Computed values

According to hybrid DFT (HSE06), the point defect Pt_{Ga} in InGaZnO4 (P2/m, No. 10) (Ga and Zn ordered in rows, charge 0, spin 1/2, about Cs symmetry, nucleus: Ga with 5 O at 1.88 to 2.14 Å, 5.46 Å from the atom with the most spin) has a nuclear quadrupole coupling constant (NQCC) of gallium-69 of 7.11 MHz, an EFG asymmetry parameter η of 0.43 and a Voronoi spin population of the atom of 0.001 electrons.